DFT results

A Cd-for-Na substitution (Cd_{Na}) (site 2 of 2) in NbTaNa2O6 (R3, no. 146) (substituted fraction x = 1/6) was studied in HSE06 (remark: doubtful), where its net magnetic moment of the simulation cell (spin only) equals 0.333 μB and its maximum local spin moment equals 0.110 μB.
Within PBE, the BiAlNiPd(100) surface (Pmn21, no. 31) (d_slab = 6.3 Å) is found to have a work function Φ of 4.4 eV.
Within PBE, PdRuSi4 (R-3m, no. 166) is found to have a lattice parameter a of 4.043 Å, a lattice constant c of 19.96 Å, a ρ_calc of 5.637 g cm⁻³, a mean NN distance of 2.452 Å and a shortest nearest-neighbor distance of 2.430 Å.
the ordered NiGe0.5Si0.5(110) surface (Pmm2, no. 25) (d_slab = 4.5 Å) was studied in MACE-MPA-0 (machine-learned potential), where its surface energy γ equals 0.8 J/m2.
AlGa2N3 (I-4m2, no. 119) was studied in PET-OMAD-S+D3(BJ) (machine-learned potential), where its volume per atom equals 11 Å3/atom.
Within AM05, a (100) surface slab of WTa (thickness ≈ 8 Å) is found to have a work function Φ of 3.9 eV.
Within MEAM (force field), CoTi3 (Pm-3m, no. 221) is found to have a frequency of the highest optical mode at Γ in the computed cell of 282.9 1/cm.
Within LDA, Cr2TaNbSe8 (Pm) (remark: doubtful: it includes the strain energy of another functional's geometry) is found to have a formation energy of -0.6 eV/atom.